| Formula | Symmetry | Case | Theory | Remark | Result |
|---|---|---|---|---|---|
| Bi$_{2}$SeTe$_{2}$ | - | atomically thin sheet | DFT (r2SCAN) | doubtful | ionisation energy 6.13 eV |
| NiCu$_{3}$ | #47 | -1.2% biaxial strain in the (001) plane | DFT-PBE | - | average v$_{F}$ 4.969 10⁵ m/s; strain energy per atom 2.747 meV per atom; average in-plane stress (tensile positive) -3.022 GPa |
| ordered MoSSe$_{0.5}$Te$_{0.5}$ | #6 | - | PBE+D3(BJ) | - | E$_{f}$ -0.72 eV atom⁻¹ |
| Pd$_{2}$AuBi | #225 | - | DFT (LDA) | - | density of states N(E) averaged over approximately E$_{F}$ ± 0.2 eV 0.357 states/eV per atom; average v$_{F}$ 8.046 10⁵ m/s |